{"formula": "AuNi6Y12", "sg": "Im-3", "xc": "DFT (r2SCAN)", "shear modulus [GPa]": 19.8, "Young's modulus [GPa]": 53.4, "Poisson ratio": 0.35, "density [g/cm³]": 5.98, "hydrostatic bulk modulus [GPa]": 58.0, "universal anisotropy index": 0.00}
{"formula": "GeNi7", "sg": "Fm-3m", "xc": "DFT (r2SCAN)", "shear modulus [GPa]": 95.3, "Young's modulus [GPa]": 248, "Poisson ratio": 0.30, "density [g/cm³]": 9.28, "hydrostatic bulk modulus [GPa]": 209, "universal anisotropy index": 0.66}
{"formula": "Au6GaIn", "sg": "P4/mmm", "xc": "DFT (r2SCAN)", "shear modulus [GPa]": 8.3, "Young's modulus [GPa]": 24.4, "Poisson ratio": 0.47, "density [g/cm³]": 15.9, "hydrostatic bulk modulus [GPa]": 130, "universal anisotropy index": 1.2}
{"formula": "NbMnNi6", "sg": "P4/mmm", "xc": "DFT (r2SCAN)", "shear modulus [GPa]": 98.8, "Young's modulus [GPa]": 255, "Poisson ratio": 0.29, "density [g/cm³]": 8.92, "hydrostatic bulk modulus [GPa]": 204, "universal anisotropy index": 0.62}